formula, symmetry, method, remark, E_f [eV per atom]
orthorhombic ordered Cd0.6Hg0.4S0.4Te0.6, No. 44, HSE06, -, -0.49
CoAuNi, I4mm, BLYP, -, 0.13
orthorhombic Al3PAs2, No. 44, r²SCAN, -, -0.67
hexagonal TaRuC, No. 189, HSE06, doubtful: it includes the strain energy of another functional's geometry, -0.05
trigonal BaInGe, No. 156, revTPSS, doubtful: it includes the strain energy of another functional's geometry, -0.51
trigonal Sn3Hg2PbS6, No. 162, r²SCAN+rVV10, -, -0.40
tetragonal Zr4AuZn3, No. 123, r²SCAN, -, -0.36
Gd2La2O3N, Pm, HSE06, -, -2.56
tetragonal SrAg2GaS4, No. 121, vdW-DF3-opt2, -, -0.92
Rh2As2SeS, P21, PET-OMAD-S+D3(BJ) (machine-learned potential), -, -0.69
ScPtPd2, P4/mmm, HSE06, -, -1.10
monoclinic CuAg2Al3O6, No. 12, PBEsol, -, -2.08
Ba2SrAg, P4/mmm, r²SCAN+D3(BJ), doubtful: it includes the strain energy of another functional's geometry, -0.10
orthorhombic ordered Sn0.625Si0.375, No. 38, r²SCAN+SOC, -, 0.15
KInSi, P-6m2, PBEsol, -, -0.01
MgHgTe2, C2/m, LDA, doubtful: it includes the strain energy of another functional's geometry, -0.39
Ti2TaAl3, P2/m, LDA, doubtful: it includes the strain energy of another functional's geometry, -0.36
InGeAsS, P3m1, r²SCAN+rVV10, -, -0.36
AgInSTe, I212121, rev-vdW-DF2, -, -0.38
hexagonal MgV4InN2, No. 187, PET-MAD-S 1.6 (machine-learned potential), -, -0.68
monoclinic MgSn5Te6, No. 12, r²SCAN, -, -0.37
monoclinic ordered CdS0.25Se0.75, No. 8, r²SCAN, -, -0.77
orthorhombic Nb3In, No. 65, HSE06, doubtful: it includes the strain energy of another functional's geometry, -0.02
tetragonal CaZnCN, No. 129, PBEsol, -, -0.27